Computed values

formula & symmetry & case & theory & result & observed \\
\hline
La2Ir4ZnGe3 & P-4m2, tetragonal & neutral N interstitial defect (N_i), supercell size: 30 atoms & vdW-DF3-opt2 & N(E) within ~0.4 eV of EF 0.498 states/eV per atom & - \\
Fe5Si & Cmmm, orthorhombic & Sn at the Si position (Sn_Si), 1 of 6 replaced & PBEsol & N(E) within ~0.4 eV of EF 0.948 states/eV per atom; spin polarisation in the vicinity of the Fermi level 17.98 %; total magnetization of the cell 53.6 Bohr magnetons; highest spin moment of any atom 2.283 Bohr magnetons & - \\
TiCo & Pm-3m & W substituting for Co, 1 in 16 & rVV10 & N(E) within ~0.4 eV of EF 1.004 states/eV per atom; spin polarisation in the vicinity of the Fermi level 20.74 %; highest spin moment of any atom 0.858 Bohr magnetons & - \\
Mn2GeS4 & Fd-3m & - & PBEsol & N(E) within ~0.4 eV of EF 0.687 states/eV per atom; spin polarisation in the vicinity of the Fermi level -40.80 %; highest spin moment of any atom 1.883 Bohr magnetons & Mn2GeS4 (orthorhombic, Pnma): ordered moment = 4.7 μB (for Mn, 4.2 K) \\